Computed values

## cubic Sc2O3 (Ia-3, no. 206), P_i
DD-RSH-CAM results
remark: the guest may have taken a host atom's site
nearest-neighbour distance dNN of P (neighbour: Sc), charge -3: 2.28 Å